Calculated properties

r2SCAN meta-GGA run on amorphous oxide of In and Zn in the atomic ratio 1:3, O atom (bonded to 1 In and 3 Zn; 3.30 Å from the defect) at an O vacancy (charge +2; the missing O was bonded to 1 In and 3 Zn; nearest metals Zn at 2.4 Å, In at 2.4 Å, Zn at 2.5 Å, Zn at 2.7 Å and Zn at 2.9 Å) (remark: such values missed their lab check; a learned potential made the glass) finished: quadrupole coupling C_Q of ¹⁷O = -0.74 MHz, field-gradient asymmetry η = 0.62
ωB97M-V//ωB97X-D3(BJ) run on the gas-phase protolysis Pt(CH3)(NH2)(CO)2 + NH3 → Pt(NH2)2(CO)2 + CH4 (remark: this method missed its lab check on activation energies) finished: activation enthalpy at 298 K (from separated reactants, singlet path) = 211.7 kJ/mol